DFT results

## CsNaTiO3 (No. 63), P_{O} (6-fold site), 1 out of 18
MACE-MPA-0 (machine-learned potential) results
energy of substitution: 5.73 eV

## Fe5Ga3 (No. 65)
PBEsol results
unit cell dimension a: 7.096 Å
unit cell dimension b: 7.384 Å
c lattice constant: 3.617 Å
density: 8.558 g cm⁻³
avg. NN distance rNN: 2.504 Å
average nearest-neighbor distance around Ga (CN = 12): 2.568 Å

## Ti3Pd5 (No. 123), Pb_{Ti} (next to 10 Pd and 4 Ti), 1 out of 12
r²SCAN+rVV10+SOC results
remark: doubtful: it includes the strain energy of another functional's geometry
energy of substitution: 1.61 eV

## Ge2SnF8 (No. 12), O_{F} (site 3 of 3), 1 out of 24
HSE06 results
remark: doubtful
calculated widest gap in the density of states around EF: 2.146 eV

## YSc2CuAl3Ge2 (No. 38), (110) slab, 7.6 Å thick film
r2SCAN results
work function Φ: 3.68 eV

## BaMg3 (No. 194)
optPBE-vdW results
density of states within about 0.2 eV of the Fermi energy: 0.975 states/eV per atom

## ordered TaW4.5Mo0.5 (No. 164)
r²SCAN+D3(BJ)-ATM results
enthalpy of formation: -0.07 eV per atom

## Mg2SiO4 (No. 227), Re_{Mg}, 1 out of 8
PET-OMat-S+D3(BJ) (machine-learned potential) results
energy of substitution: 7.24 eV